Task: estimate the PBEsol result for Ca1 Mg2 O8 P2 (space group P-3).
Answer: bulk modulus K 87 GPa

Task: estimate the HSE06 result for Co2 Cu1 Mg3 (space group Cmmm) (remark: without LO-TO splitting).
Answer: highest phonon wavenumber at q = 0 (without LO–TO splitting) 333 1/cm

Task: estimate the QSGW result for ordered Sn0.5Si0.5O2 (space group Cmmm).
Answer: theoretical min. direct gap 5.610 eV

Q: What does HISS give for Ga2 In2 S3 Se2 Te1 (space group P1) (remark: doubtful)?
A: The reciprocal of the direction-averaged inverse hole effective mass is 0.612 mₑ.